DFT results

crystal & symmetry & system & theory & result \\
\hline
tetragonal FePt₂Ni & P4/mmm, #123 & under biaxial strain of +1% in the (001) plane, other dimensions fixed & GGA-PBEsol & density of states within about 0.2 eV of the Fermi level 0.882 states/eV per atom; mean Fermi velocity 3.236 10⁵ m/s; spin polarisation near the Fermi level -55.56 %; largest spin moment on one atom 3.199 μB; energy relative to the unstrained cell 4.491 meV/atom; mean in-plane stress, positive in tension 5.265 GPa \\
orthorhombic La₂PdIrMg₄ & Amm2, #38 & in the La₂PdIrIn₄ lattice & optB88-vdW & density of states within about 0.2 eV of the Fermi level 0.684 states/eV per atom \\
tetragonal BaSrAg & I4mm, #107 & - & GGA-PBEsol & density of states within about 0.2 eV of the Fermi level 1.062 states/eV per atom; shear modulus (Hill average) 10.76 GPa; Young's modulus (Hill average) 27.17 GPa; elastic constant C11 36.81 GPa; elastic constant C12 12.72 GPa; elastic constant C13 10.75 GPa \\
AlCdPt2In2 & P-4m2 & - & r²SCAN+SOC & density of states within about 0.2 eV of the Fermi level 0.358 states/eV per atom \\